Computed values

According to LAK on r2SCAN geometries, an O atom (bonded to 1 In and 2 Ga; 2.89 Å from the defect) at an O vacancy (charge 0; the missing O was bonded to 1 Ga and 3 Zn; nearest metals Zn at 1.7 Å, Zn at 1.8 Å, Ga at 1.8 Å, Zn at 2.6 Å and In at 3.4 Å) in amorphous form of InGaZnO$_{4}$ (remark: such values missed their lab check; a learned potential made the glass) has a ¹⁷O quadrupole coupling C_Q (eQV_zz/h) of 5.45 MHz. According to HSE06 on r2SCAN geometries, an O atom (bonded to 1 Ga and 2 Zn; 3.89 Å from the defect) at interstitial H (charge +1; as a hydroxyl; nearest metals Zn at 2.3 Å, Ga at 2.5 Å, Zn at 2.5 Å, In at 2.6 Å and Zn at 2.9 Å) in amorphous In-Ga-Zn oxide (In:Ga:Zn = 1:1:4) (remark: such values missed their lab check; a learned potential made the glass; includes a lasting rearrangement of the glass; the sign means little, as η is near 1) has a ¹⁷O quadrupole coupling C_Q (eQV_zz/h) of -3.47 MHz. At the LAK on r2SCAN geometries level, an O atom (bonded to 3 In and 1 Zn; 3.21 Å from the defect) at an O vacancy holding one H (charge +1; as H on metal; the missing O was bonded to 1 In, 1 Ga and 2 Zn; nearest metals Zn at 1.9 Å, In at 2.0 Å, Ga at 2.9 Å, Zn at 3.5 Å and Zn at 3.6 Å) in amorphous indium gallium zinc oxide with an atomic ratio of In:Ga:Zn = 5:1:6 (remark: such values missed their lab check; a learned potential made the glass; includes a lasting rearrangement of the glass; the sign means little, as η is near 1) shows a ¹⁷O quadrupole coupling C_Q (eQV_zz/h) of 2.22 MHz. At the LAK on r2SCAN geometries level, an O atom (bonded to 4 In; 3.31 Å from the defect) at an O vacancy holding one H (charge +1; as H on metal; the missing O was bonded to 4 In; nearest metals In at 2.0 Å, In at 2.5 Å, In at 2.6 Å, In at 3.0 Å and In at 3.7 Å) in amorphous In2O3 (remark: such values missed their lab check; a learned potential made the glass) shows a ¹⁷O quadrupole coupling C_Q (eQV_zz/h) of -2.83 MHz. According to r2SCAN with semicore states, an O atom (bonded to 2 In and 1 Zn at 2.00 to 2.09 Å) in amorphous indium gallium zinc oxide with an atomic ratio of In:Ga:Zn = 2:1:2 (sample 3, generated by quenching, no defect introduced) (remark: such values missed their lab check; a learned potential made the glass) has a ¹⁷O quadrupole coupling C_Q (eQV_zz/h) of 4.63 MHz. According to LAK on r2SCAN geometries, an O atom (bonded to 3 Ga; 3.82 Å from the defect) at an O vacancy (charge +2; the missing O was bonded to 3 Ga; nearest metals Ga at 2.0 Å, Ga at 2.2 Å, Ga at 2.4 Å, Zn at 3.1 Å and Ga at 3.1 Å) in amorphous gallium zinc oxide with an atomic Ga:Zn ratio of 2:1 (remark: such values missed their lab check; a learned potential made the glass) has a ¹⁷O quadrupole coupling C_Q (eQV_zz/h) of 5.78 MHz. According to LAK on r2SCAN geometries, an O atom (of a hydroxyl; neighbours Zn at 1.98 Å (which has 4 O), In at 2.19 Å (5 O), In at 2.53 Å (6 O); H at 0.970 Å; 0.97 Å from the defect) at interstitial H (charge +1; as a hydroxyl; nearest metals Zn at 2.3 Å, In at 2.6 Å, In at 2.8 Å, Ga at 2.8 Å and Zn at 3.3 Å) in amorphous indium gallium zinc oxide with an atomic ratio of In:Ga:Zn = 1:1:2 (remark: such values missed their lab check; a learned potential made the glass) has a ¹⁷O quadrupole coupling C_Q (eQV_zz/h) of -6.67 MHz and an asymmetry η$_{Q}$ of the quadrupole coupling tensor of 0.27. According to r2SCAN with semicore states, an O atom (bonded to 3 Ga at 1.84 to 2.05 Å) in amorphous gallium zinc oxide with an atomic Ga:Zn ratio of 5:1 (sample 1, generated by quenching, no defect introduced) (remark: such values missed their lab check; a learned potential made the glass) has a ¹⁷O quadrupole coupling C_Q (eQV_zz/h) of 6.70 MHz. According to LAK on r2SCAN geometries, an O atom (bonded to 2 In and 1 Ga; to 3 In and 1 Ga without the defect; 1.94 Å from the defect) at an O vacancy (charge +2; the missing O was bonded to 4 In; nearest metals In at 2.0 Å, In at 2.2 Å, In at 2.3 Å, In at 3.0 Å and Ga at 3.2 Å) in amorphous indium gallium oxide with an atomic In:Ga ratio of 3:1 (remark: such values missed their lab check; a learned potential made the glass) has a ¹⁷O quadrupole coupling C_Q (eQV_zz/h) of 3.22 MHz. At the r²SCAN level, an O atom (bonded to 2 In and 2 Zn; to 3 In and 2 Zn without the defect; 2.88 Å from the defect) at an O vacancy holding one H (charge -1; as H on metal; the missing O was bonded to 3 In and 1 Zn; nearest metals In at 1.9 Å, Zn at 2.3 Å, In at 2.3 Å, In at 2.5 Å and In at 3.7 Å) in amorphous indium gallium zinc oxide with an atomic ratio of In:Ga:Zn = 5:1:3 (remark: such values missed their lab check; a learned potential made the glass; it may ionize in a larger cell; metals trap two of the electrons, and in HSE06 such forms are almost never as stable as charge +1) shows a ¹⁷O quadrupole coupling C_Q (eQV_zz/h) of 4.91 MHz and an asymmetry η$_{Q}$ of the quadrupole coupling tensor of 0.49. According to r²SCAN, an O atom (bonded to 2 In and 1 Ga at 1.87 to 2.15 Å) in amorphous In-Ga oxide (In:Ga = 1:2) (defect-free, quenched sample 2) (remark: such values missed their lab check; a learned potential made the glass) has a ¹⁷O quadrupole coupling C_Q (eQV_zz/h) of 4.14 MHz and an asymmetry η$_{Q}$ of the quadrupole coupling tensor of 0.65. At the r²SCAN level, an O atom (bonded to 3 In and 1 Ga at 1.93 to 2.29 Å) in amorphous In-Ga-Zn oxide (In:Ga:Zn = 2:2:1) (defect-free, quenched sample 1) (remark: such values missed their lab check; a learned potential made the glass) shows a ¹⁷O quadrupole coupling C_Q (eQV_zz/h) of 3.05 MHz and an asymmetry η$_{Q}$ of the quadrupole coupling tensor of 0.71. According to r²SCAN, an O atom (bonded to 2 Ga and 1 Zn; to 2 Ga and 2 Zn without the defect; 3.64 Å from the defect) at an O vacancy holding two H (charge 0; as two H on metals; the missing O was bonded to 1 In, 2 Ga and 1 Zn; nearest metals Ga at 1.8 Å, Ga at 2.1 Å, In at 2.1 Å, Zn at 2.6 Å and Zn at 3.6 Å) in amorphous indium gallium zinc oxide with an atomic ratio of In:Ga:Zn = 1:2:1 (remark: such values missed their lab check; a learned potential made the glass) has a ¹⁷O quadrupole coupling C_Q (eQV_zz/h) of 3.64 MHz and an asymmetry η$_{Q}$ of the quadrupole coupling tensor of 0.55. According to r²SCAN, an O atom (neighbours Ga at 1.85 Å (which has 4 O), Ga at 1.88 Å (4 O), Ga at 1.92 Å (4 O); 2.38 Å from the defect) at an O vacancy (charge +2; the missing O was bonded to 3 Ga; nearest metals Ga at 2.4 Å, Ga at 2.4 Å, Ga at 3.0 Å, Ga at 3.2 Å and Ga at 3.5 Å) in amorphous Ga2O3 (remark: such values missed their lab check; a learned potential made the glass; includes a lasting rearrangement of the glass) has a ¹⁷O quadrupole coupling C_Q (eQV_zz/h) of 4.99 MHz and an asymmetry η$_{Q}$ of the quadrupole coupling tensor of 0.59. According to HSE06 on r2SCAN geometries, an O atom (bonded to 1 In and 2 Ga; 3.73 Å from the defect) at interstitial H (charge -1; as a hydroxyl; nearest metals Ga at 2.3 Å, In at 2.5 Å, In at 2.8 Å, In at 3.1 Å and In at 3.4 Å) in amorphous indium gallium oxide with an atomic In:Ga ratio of 1:1 (remark: such values missed their lab check; a learned potential made the glass; metals trap two of the electrons, and in HSE06 such forms are almost never as stable as charge +1; includes a lasting rearrangement of the glass) has a ¹⁷O quadrupole coupling C_Q (eQV_zz/h) of 6.48 MHz. At the HSE06 on r2SCAN geometries level, an O atom (bonded to 2 Ga and 1 Zn; 3.82 Å from the defect) at interstitial H (charge +1; as a hydroxyl; nearest metals Zn at 2.3 Å, Zn at 2.4 Å, Zn at 2.5 Å, Zn at 2.8 Å and Zn at 3.2 Å) in amorphous gallium zinc oxide with an atomic Ga:Zn ratio of 1:1 (remark: such values missed their lab check; a learned potential made the glass) shows a ¹⁷O quadrupole coupling C_Q (eQV_zz/h) of 5.49 MHz. At the r²SCAN level, an O atom (bonded to 4 Zn; 2.94 Å from the defect) at an O vacancy (charge +2; the missing O was bonded to 1 In and 3 Zn; nearest metals Zn at 1.9 Å, In at 2.6 Å, Zn at 2.7 Å, Zn at 2.7 Å and Zn at 3.1 Å) in amorphous indium zinc oxide with an atomic In:Zn ratio of 1:3 (remark: such values missed their lab check; a learned potential made the glass) shows a ¹⁷O quadrupole coupling C_Q (eQV_zz/h) of -2.16 MHz and an asymmetry η$_{Q}$ of the quadrupole coupling tensor of 0.32. At the r²SCAN level, an O atom (bonded to 1 In and 3 Zn; 2.62 Å from the defect) at an O vacancy holding two H (charge +2; as one H on metal and a hydroxyl; the missing O was bonded to 1 Ga and 3 Zn; nearest metals Ga at 1.7 Å, Zn at 2.1 Å, Zn at 2.2 Å, Zn at 2.7 Å and Ga at 3.0 Å) in amorphous indium gallium zinc oxide with an atomic ratio of In:Ga:Zn = 1:3:2 (remark: such values missed their lab check; a learned potential made the glass; includes a lasting rearrangement of the glass) shows a ¹⁷O quadrupole coupling C_Q (eQV_zz/h) of -2.34 MHz and an asymmetry η$_{Q}$ of the quadrupole coupling tensor of 0.89. At the HSE06 on r2SCAN geometries level, an O atom (of a hydroxyl; neighbours Zn at 1.94 Å (which has 4 O), In at 2.33 Å (4 O), In at 2.47 Å (7 O); H at 0.976 Å; 0.98 Å from the defect) at interstitial H (charge -1; as a hydroxyl; nearest metals Zn at 2.4 Å, Zn at 2.5 Å, In at 2.6 Å, In at 2.6 Å and In at 2.8 Å) in amorphous indium zinc oxide with an atomic In:Zn ratio of 1:2 (remark: such values missed their lab check; a learned potential made the glass; it may ionize in a larger cell; metals trap two of the electrons, and in HSE06 such forms are almost never as stable as charge +1; includes a lasting rearrangement of the glass) shows a ¹⁷O quadrupole coupling C_Q (eQV_zz/h) of -5.66 MHz and an asymmetry η$_{Q}$ of the quadrupole coupling tensor of 0.32. According to HSE06 on r2SCAN geometries, an O atom (bonded to 1 In, 1 Ga and 1 Zn; to 1 In, 2 Ga and 1 Zn without the defect; 1.59 Å from the defect) at interstitial H (charge +1; as a hydroxyl; nearest metals Ga at 2.5 Å, Zn at 2.6 Å, In at 2.7 Å, Zn at 2.8 Å and In at 3.0 Å) in amorphous In-Ga-Zn oxide (In:Ga:Zn = 2:1:1) (remark: such values missed their lab check; a learned potential made the glass; includes a lasting rearrangement of the glass) has a ¹⁷O quadrupole coupling C_Q (eQV_zz/h) of -3.25 MHz. At the r²SCAN level, an O atom (bonded to 2 In and 2 Zn at 2.01 to 2.15 Å) in amorphous indium zinc oxide with an atomic In:Zn ratio of 2:1 (sample 1, generated by quenching, no defect introduced) (remark: such values missed their lab check; a learned potential made the glass) shows a ¹⁷O quadrupole coupling C_Q (eQV_zz/h) of -2.14 MHz and an asymmetry η$_{Q}$ of the quadrupole coupling tensor of 0.83. According to HSE06 on r2SCAN geometries, an O atom (bonded to 3 In; 3.77 Å from the defect) at interstitial H (charge -1; as H on metal; nearest metals In at 1.9 Å, In at 2.1 Å, In at 2.9 Å, In at 3.0 Å and Zn at 3.4 Å) in amorphous indium gallium zinc oxide with an atomic ratio of In:Ga:Zn = 4:1:1 (remark: such values missed their lab check; a learned potential made the glass; usually not the lowest form at this charge) has a ¹⁷O quadrupole coupling C_Q (eQV_zz/h) of 4.19 MHz. According to r²SCAN, an O atom (bonded to 1 In and 3 Zn; 3.22 Å from the defect) at an O vacancy holding two H (charge +2; as one H on metal and a hydroxyl; the missing O was bonded to 4 In; nearest metals In at 1.9 Å, In at 2.2 Å, In at 2.3 Å, In at 2.3 Å and Zn at 3.5 Å) in amorphous indium zinc oxide with an atomic In:Zn ratio of 1:1 (remark: such values missed their lab check; a learned potential made the glass) has a ¹⁷O quadrupole coupling C_Q (eQV_zz/h) of 2.15 MHz and an asymmetry η$_{Q}$ of the quadrupole coupling tensor of 0.81. According to LAK on r2SCAN geometries, an O atom (bonded to 2 In and 2 Zn; 3.34 Å from the defect) at interstitial H (charge -1; as H on metal; nearest metals Zn at 1.8 Å, In at 1.9 Å, Zn at 3.0 Å, Zn at 3.1 Å and In at 3.2 Å) in amorphous In-Ga-Zn oxide (In:Ga:Zn = 4:2:3) (remark: such values missed their lab check; a learned potential made the glass; usually not the lowest form at this charge) has a ¹⁷O quadrupole coupling C_Q (eQV_zz/h) of 1.67 MHz. According to HSE06 on r2SCAN geometries, an O atom (bonded to 4 Zn; 3.43 Å from the defect) (the lower in coupling of 2 such) at an O vacancy (charge +2; the missing O was bonded to 4 Zn; nearest metals Zn at 1.9 Å, Zn at 2.0 Å, Zn at 2.1 Å, Zn at 2.5 Å and Zn at 2.9 Å) in amorphous indium zinc oxide with an atomic In:Zn ratio of 1:5 (remark: such values missed their lab check; a learned potential made the glass) has a ¹⁷O quadrupole coupling C_Q (eQV_zz/h) of -1.89 MHz. At the LAK on r2SCAN geometries level, an O atom (bonded to 4 In; 3.05 Å from the defect) at an O vacancy holding one H (charge -1; as H on metal; the missing O was bonded to 2 In, 1 Ga and 1 Zn; nearest metals Zn at 1.9 Å, Ga at 2.0 Å, In at 2.1 Å, In at 2.4 Å and Ga at 3.4 Å) in amorphous In-Ga-Zn oxide (In:Ga:Zn = 3:1:2) (remark: such values missed their lab check; a learned potential made the glass; it may ionize in a larger cell; metals trap two of the electrons, and in HSE06 such forms are almost never as stable as charge +1; the sign means little, as η is near 1) shows a ¹⁷O quadrupole coupling C_Q (eQV_zz/h) of 1.97 MHz. According to HSE06 on r2SCAN geometries, an O atom (bonded to 2 In and 1 Zn at 1.87 to 2.11 Å) in amorphous indium gallium zinc oxide with an atomic ratio of In:Ga:Zn = 3:1:1 (sample 3, generated by quenching, no defect introduced) (remark: such values missed their lab check; a learned potential made the glass) has a ¹⁷O quadrupole coupling C_Q (eQV_zz/h) of 5.44 MHz. At the HSE06 on r2SCAN geometries level, an O atom (bonded to 2 In and 1 Ga; 3.51 Å from the defect) at an O vacancy holding one H (charge -1; as H on metal; the missing O was bonded to 1 In, 2 Ga and 1 Zn; nearest metals Ga at 1.3 Å, In at 1.7 Å, Zn at 2.7 Å, Ga at 3.1 Å and Zn at 3.3 Å) in amorphous In-Ga-Zn oxide (In:Ga:Zn = 2:1:3) (remark: such values missed their lab check; a learned potential made the glass; metals trap two of the electrons, and in HSE06 such forms are almost never as stable as charge +1) shows a ¹⁷O quadrupole coupling C_Q (eQV_zz/h) of 4.60 MHz. According to LAK on r2SCAN geometries, an O atom (bonded to 1 In and 2 Ga; 3.10 Å from the defect) at an O vacancy (charge 0; the missing O was bonded to 3 Ga; nearest metals Ga at 1.5 Å, Ga at 1.7 Å, Ga at 2.3 Å, Ga at 3.1 Å and Zn at 3.1 Å) in amorphous In-Ga-Zn oxide (In:Ga:Zn = 1:4:1) (remark: such values missed their lab check; a learned potential made the glass) has a ¹⁷O quadrupole coupling C_Q (eQV_zz/h) of 5.36 MHz.